DFT results

According to r2SCAN on HSE06 geometries, substitutional P on the Si site in beta-silicon nitride (0 charge state, S = 1/2, symmetry close to C1) (remark: this charge is never the stable one) has a net spin on all the N atoms of 0.37 electrons, a net spin on all the P atoms of 0.38 electrons and a net spin on all the Si atoms of 0.25 electrons.